When InGaSb2 (112) [zincblende (110)] on top of copper indium telluride (110), lattice match 2 is calculated with r2SCAN+rVV10 with dielectric-dependent hybrid r2SCAN band edges (remark: not checked against measurements), the valence offset (film less substrate) is 0.38 eV and the conduction offset (film less substrate) is -0.34 eV.